Computed values

1. NiPtPd8Bi2 (C2/m), at 4.5 GPa: r2SCAN meta-GGA lowest Γ-point phonon frequency excluding acoustic modes (imaginary reported as negative) 72.04 1/cm
2. monoclinic SiTeH₂ (Cm): optB88-vdW lowest Γ-point phonon frequency excluding acoustic modes (imaginary reported as negative) 47.30 1/cm
3. tetragonal Y₃Rh₂Ag (P4/mmm), -0.75% biaxial strain parallel to (001): HSE06 hybrid DFT lowest Γ-point phonon frequency excluding acoustic modes (imaginary reported as negative) 60.99 1/cm
4. rhombohedral Hf₂Cr₃Mn (R3̄m), +3.6% axial strain in the [112̄0] direction: PET-OMat-S (machine-learned potential) lowest Γ-point phonon frequency excluding acoustic modes (imaginary reported as negative) 151.0 1/cm
5. TaV2SiC4 (P3m1), -2% biaxial strain in the (10-10) plane: DFT (PBEsol) lowest Γ-point phonon frequency excluding acoustic modes (imaginary reported as negative) 70.94 1/cm
6. SrCaCdAsSb (Cmc21), +1% uniaxial strain along [100]: r2SCAN meta-GGA lowest Γ-point phonon frequency excluding acoustic modes (imaginary reported as negative) 50.36 1/cm
7. ε-Ag3Sn (Pmmn): DFT (PBEsol) lowest Γ-point phonon frequency excluding acoustic modes (imaginary reported as negative) 65.74 1/cm
8. cubic Zr₃VO (Pm3̄m): PET-OMat-S (machine-learned potential) lowest Γ-point phonon frequency excluding acoustic modes (imaginary reported as negative) 142.9 1/cm
9. monoclinic Nb₄Ni (C2/m): DFT (PBEsol) lowest Γ-point phonon frequency excluding acoustic modes (imaginary reported as negative) 101.8 1/cm
10. tetragonal ScPt₂Zn (I4/mmm), -0.75% axial strain in the [100] direction: DFT (PBEsol) lowest Γ-point phonon frequency excluding acoustic modes (imaginary reported as negative) 103.3 1/cm
11. layered hexagonal MgMoN₂, +3% biaxial strain parallel to (101̄0): vdW-DF3-opt1 lowest Γ-point phonon frequency excluding acoustic modes (imaginary reported as negative) 104.5 1/cm
12. tetragonal In₂Al₅Sb₇ (I4̄m2): r2SCAN meta-GGA lowest Γ-point phonon frequency excluding acoustic modes (imaginary reported as negative) 35.11 1/cm, average lattice thermal conductivity at 300 K 16.33 W/(m K), κ_L (⊥ c, 300 K) 19.97 W/(m K), orientation-averaged phonon thermal conductivity at 300 K for isotopically pure material 16.55 W/(m K)
13. tetragonal Hf₄GaPb (I422), using the Hf₄AlPb cell parameters: DFT (PBEsol) lowest Γ-point phonon frequency excluding acoustic modes (imaginary reported as negative) 46.19 1/cm
14. monoclinic BaNi₂Ga₂ (C2/m): MACE-MPA-0 (machine-learned potential) lowest Γ-point phonon frequency excluding acoustic modes (imaginary reported as negative) 53.91 1/cm
15. tetragonal RbCuSe (I4/mmm): MACE-MPA-0 (machine-learned potential) lowest Γ-point phonon frequency excluding acoustic modes (imaginary reported as negative) -29.95 1/cm
16. triclinic TeICl (P1): r²SCAN+D3(BJ) lowest Γ-point phonon frequency excluding acoustic modes (imaginary reported as negative) 21.64 1/cm
17. orthorhombic Cu₂SiS₃ (Cmc2₁), -1% biaxial strain parallel to (001): SevenNet-l3i5 (machine-learned potential) lowest Γ-point phonon frequency excluding acoustic modes (imaginary reported as negative) 68.70 1/cm
18. tetragonal MgTiZn (P4/nmm): HSE06 hybrid DFT lowest Γ-point phonon frequency excluding acoustic modes (imaginary reported as negative) 107.9 1/cm
19. monoclinic PbBiF₅ (C2/c): DFT (PBEsol) lowest Γ-point phonon frequency excluding acoustic modes (imaginary reported as negative) -37.01 1/cm, mean high-frequency relative permittivity 2.974, mean long-wavelength refractive index 1.724
20. B4P2BiSb (P-4m2): rev-vdW-DF2 lowest Γ-point phonon frequency excluding acoustic modes (imaginary reported as negative) 89.75 1/cm
21. trigonal RbCdBiI₆ (P312), under 4.5 GPa: r2SCAN meta-GGA lowest Γ-point phonon frequency excluding acoustic modes (imaginary reported as negative) -30.40 1/cm, mean high-frequency relative permittivity 4.972, mean long-wavelength refractive index 2.230, linear birefringence (e-ray index minus o-ray index) -0.111
22. Ga2S2Se (Cc): Hartree-Fock lowest Γ-point phonon frequency excluding acoustic modes (imaginary reported as negative) 73.61 1/cm
23. orthorhombic AsNbO₄ (Cmc2₁): SevenNet-l3i5 (machine-learned potential) lowest Γ-point phonon frequency excluding acoustic modes (imaginary reported as negative) -229.7 1/cm
24. monoclinic ZrTi₃Si₄ (Cm): MACE-MPA-0 (machine-learned potential) lowest Γ-point phonon frequency excluding acoustic modes (imaginary reported as negative) 124.8 1/cm
25. Al5P2As2Bi (R3m): DFT (PBEsol) lowest Γ-point phonon frequency excluding acoustic modes (imaginary reported as negative) 32.84 1/cm
26. gamma-TiCu (P4/nmm), -2.4% biaxial strain in the (100) plane: r2SCAN meta-GGA lowest Γ-point phonon frequency excluding acoustic modes (imaginary reported as negative) 178.1 1/cm
27. trigonal InSiTe₃ (P3̄1m), +0.8% biaxial strain parallel to (0001): HSE06+D3 lowest Γ-point phonon frequency excluding acoustic modes (imaginary reported as negative) 32.21 1/cm
28. trigonal Zn₂Cd₄SeTe₅ (P3m1), +3% biaxial strain parallel to (0001), zero out-of-plane strain: r2SCAN meta-GGA lowest Γ-point phonon frequency excluding acoustic modes (imaginary reported as negative) 21.65 1/cm
29. tetragonal La₂N (P4/mmm): DFT-LDA lowest Γ-point phonon frequency excluding acoustic modes (imaginary reported as negative) 95.13 1/cm
30. monoclinic In₃AlBi₄ (Pm): r2SCAN meta-GGA lowest Γ-point phonon frequency excluding acoustic modes (imaginary reported as negative) 19.57 1/cm
31. Nb7Ta (I4/mmm): DFT (PBEsol) lowest Γ-point phonon frequency excluding acoustic modes (imaginary reported as negative) 100.1 1/cm, phonon contribution to the basal-plane electrical resistivity at 300 K 18.73 μΩ-cm, phonon-limited resistivity along the c axis at 300 K 20.14 μΩ-cm, λ_e-ph 1.288, 300 K electron mean free path 2.511 nm
32. tetragonal Hf₄MoPd (P4/mmm): MACE-MPA-0 (machine-learned potential) lowest Γ-point phonon frequency excluding acoustic modes (imaginary reported as negative) 48.04 1/cm